Simulation summary

Task: estimate the ωB97X-D3(BJ) result for gaseous ReCl3⁻ (sextet, anion of: rhenium trichloride) (remark: a ground state's spin is unsure; the ion may have a lower form).
Answer: shortest distance from the central rhenium atom to a ligand chlorine atom 2.353 Å, largest Re–Cl separation between centre and ligand 2.466 Å, smallest angle subtended at rhenium by two bonded chlorine atoms 101 degrees and max. bond angle Cl-Re-Cl 157 degrees